{"compound": "MgO", "space_group": "Fm-3m", "system": "Ga on Mg's site next to a vacancy of O, charge 0, spin 1/2, about C4v symmetry, nucleus: Mg with 6 O at 2.03 to 2.12 Å, 4.25 Å from the atom with the most spin, mean of 4 alike", "method": "PBEsol on HSE06 geometries", "quadrupole coupling eQVzz/h of ²⁵Mg [MHz]": -3.78, "net spin on the atom (in its Voronoi cell) [electrons]": 0.004}